Simulation summary

TaB2 in P6/mmm, Si migration by the vacancy mechanism, on Ta's site, paired with a vacancy of Ta
functional: RPBE on r2SCAN geometries
remark: the same calculation in r2SCAN missed its lab check; an upper bound
E_a for diffusion at constant c_v: 3.70 eV

MoSi2 (molybdenum silicide) in I4/mmm, lanthanum diffusion by exchange with a vacancy, on the Si sublattice, in a pair with one Si vacancy
functional: PBEsol on r2SCAN geometries
remark: the same calculation in r2SCAN missed its lab check; may not be converged with the cell's size
E_a for diffusion at constant c_v: -0.43 eV

Rh-Al compound RhAl in Pm-3m, gallium diffusion by exchange with a vacancy, on the Rh sublattice, in a pair with one Rh vacancy
functional: r2SCAN
remark: this method missed its lab check; an upper bound
E_a for diffusion at constant c_v: 3.30 eV

TiN (titanium nitride) in Fm-3m, bismuth diffusion by exchange with a vacancy, on the Ti sublattice, in a pair with one Ti vacancy
functional: PBEsol on r2SCAN geometries
remark: the same calculation in r2SCAN missed its lab check
E_a for diffusion at constant c_v: 3.23 eV

WC (tungsten carbide) in P-6m2, beryllium diffusion by exchange with a vacancy, on the W sublattice, in a pair with one W vacancy
functional: RPBE on r2SCAN geometries
remark: the same calculation in r2SCAN missed its lab check; may not be converged with the cell's size
E_a for diffusion at constant c_v: 2.28 eV

AuAl2 in Fm-3m, Zn migration by the vacancy mechanism, on Al's site, paired with a vacancy of Al
functional: optB86b-vdW on r2SCAN geometries
remark: the same calculation in r2SCAN missed its lab check
E_a for diffusion at constant c_v: 0.91 eV

IrO2 (iridium oxide) in P42/mnm, tantalum diffusion by exchange with a vacancy, on the Ir sublattice, in a pair with one Ir vacancy
functional: r2SCAN
remark: this method missed its lab check; a lower path may be missing
E_a for diffusion at constant c_v: 4.50 eV

Ni3Si in Pm-3m, Cd migration by the vacancy mechanism, on Ni's site, paired with a vacancy of Ni
functional: optB86b-vdW on r2SCAN geometries
remark: the same calculation in r2SCAN missed its lab check; an upper bound
E_a for diffusion at constant c_v: 0.72 eV

ZrN (zirconium nitride) in Fm-3m, gallium diffusion by exchange with a vacancy, on the N sublattice, in a pair with one N vacancy
functional: PBEsol on r2SCAN geometries
remark: the same calculation in r2SCAN missed its lab check
E_a for diffusion at constant c_v: 3.03 eV

Ru-Al compound RuAl in Pm-3m, gallium diffusion by exchange with a vacancy, on the Ru sublattice, in a pair with one Ru vacancy
functional: optB86b-vdW on r2SCAN geometries
remark: the same calculation in r2SCAN missed its lab check; an upper bound
E_a for diffusion at constant c_v: 2.10 eV

MoP in P-6m2, Ga migration by the vacancy mechanism, on P's site, paired with a vacancy of P
functional: PBEsol on r2SCAN geometries
remark: the same calculation in r2SCAN missed its lab check
E_a for diffusion at constant c_v: 1.92 eV

W2C (tungsten carbide) in P-31m, scandium diffusion by exchange with a vacancy, on the W sublattice, in a pair with one W vacancy
functional: RPBE on r2SCAN geometries
remark: the same calculation in r2SCAN missed its lab check
E_a for diffusion at constant c_v: 3.07 eV

NbC (niobium carbide) in Fm-3m, silicon diffusion by exchange with a vacancy, on the Nb sublattice, in a pair with one Nb vacancy
functional: PBEsol on r2SCAN geometries
remark: the same calculation in r2SCAN missed its lab check; the ideal crystal is unstable in this method
E_a for diffusion at constant c_v: 3.87 eV

Ti2N (titanium nitride) in P42/mnm, niobium diffusion by exchange with a vacancy, on the Ti sublattice, in a pair with one Ti vacancy
functional: r2SCAN
remark: this method missed its lab check
E_a for diffusion at constant c_v: 2.70 eV

VN (vanadium nitride) in P-6m2, silicon diffusion by exchange with a vacancy, on the N sublattice, in a pair with one N vacancy
functional: optB86b-vdW on r2SCAN geometries
remark: the same calculation in r2SCAN missed its lab check; a structure wasn't relaxed in its final electronic state; an upper bound
E_a for diffusion at constant c_v: 3.06 eV

HfN in Fm-3m, Bi migration by the vacancy mechanism, on Hf's site, paired with a vacancy of Hf
functional: optB86b-vdW on r2SCAN geometries
remark: the same calculation in r2SCAN missed its lab check
E_a for diffusion at constant c_v: 4.32 eV

TiTaN2 (titanium tantalum nitride) in I41/amd, platinum diffusion by exchange with a vacancy, ordered alloy, substitutional on the N site, paired with a N vacancy
functional: PBEsol on r2SCAN geometries
remark: the same calculation in r2SCAN missed its lab check
E_a for diffusion at constant c_v: 2.26 eV

NbB2 (niobium boride) in P6/mmm, aluminum diffusion by exchange with a vacancy, on the Nb sublattice, in a pair with one Nb vacancy
functional: RPBE on r2SCAN geometries
remark: the same calculation in r2SCAN missed its lab check
E_a for diffusion at constant c_v: 4.95 eV

RhSi (rhodium silicide) in Pnma, silver diffusion by exchange with a vacancy, Si sublattice, paired with V_Si, lattice parameters b < a < c
functional: PBEsol on r2SCAN geometries
remark: the same calculation in r2SCAN missed its lab check
E_a for diffusion at constant c_v: 0.43 eV

NiSi2 in Fm-3m, Ag migration by the vacancy mechanism, on Si's site, paired with a vacancy of Si
functional: PBEsol on r2SCAN geometries
remark: the same calculation in r2SCAN missed its lab check; an upper bound
E_a for diffusion at constant c_v: 1.46 eV

Ru-Al compound Ru2Al3 in I4/mmm, calcium diffusion by exchange with a vacancy, on the Al sublattice, in a pair with one Al vacancy
functional: optB86b-vdW on r2SCAN geometries
remark: the same calculation in r2SCAN missed its lab check; an upper bound
E_a for diffusion at constant c_v: 0.98 eV

Pt-Al compound PtAl2 in Fm-3m, silver diffusion by exchange with a vacancy, on the Al sublattice, in a pair with one Al vacancy
functional: RPBE on r2SCAN geometries
remark: the same calculation in r2SCAN missed its lab check
E_a for diffusion at constant c_v: 0.83 eV

Ni2Al3 in P-3m1, Ga migration by the vacancy mechanism, on Ni's site, paired with a vacancy of Ni
functional: r2SCAN
remark: this method missed its lab check; the whole cell distorts, so it may depend on the cell's size; an upper bound
E_a for diffusion at constant c_v: 2.77 eV

TaN (tantalum nitride) in P-62m, magnesium diffusion by exchange with a vacancy, on the Ta sublattice, in a pair with one Ta vacancy
functional: r2SCAN
remark: this method missed its lab check; may not be converged with the cell's size
E_a for diffusion at constant c_v: 4.44 eV